According to CCSD(T)//ωB97X-D3(BJ), the gas-phase dissociative ionization e⁻ + As(NMe2)3 → As(NMe2)2 + NMe2⁺ (rearranged) + 2 e⁻ (remark: not checked against measurements) has a thermochemical threshold Eth(0 K) of 8.28 eV.

At the HSE06 ΔSCF on r2SCAN+rVV10 geometries level, a surface Zr atom (bonded to 6 O, and to C of the adsorbate; 0.8 Å below the adsorbate-free surface's top heavy atom) beside intact adsorbed InMe3 on bare monoclinic ZrO2(-111) (coverage 0.75 per nm²) (remark: its lab check passed, but had no case like this; less sure for a transition metal in a compound) shows a Zr 3d5/2 relative binding energy (substrate line set to zero) of 0.07 eV.

At the r2SCAN+rVV10 level, the etch step (*O)3Si(CH3) + HF(g) → (*O)2SiF(CH3) + *OH (HF breaking the Si-O back bond) on Si-CH3-terminated α-cristobalite SiO2(101) at 4.9 groups nm⁻² (A_cell = 1.63 nm²) (remark: this method missed its lab check on barriers; a higher saddle may lie on the way; the saddle covers only a later part of the step; the saddle covers only part of the step) shows an Ea,rev of 0.35 eV.

At the r2SCAN on r2SCAN+rVV10 geometries level, a C atom (in CH3; bonded to 3 H, and to 3 Mo of the surface) of the adsorbed product of the step InMe3 → InMe2* + Me* on O-covered Mo(110) (0.50 ML, threefold sites, 2×1) (surface coverage 0.89 nm⁻²) (remark: the product may have lower forms) shows a C Bader charge (ground state) of -0.55 e, a Bader atomic charge q(C) in the core-hole final state, hole charge counted of -1.26 e and a change in adsorbate Bader electron population from the ground state to the core-hole state (overestimates electron transfer) of 0.56.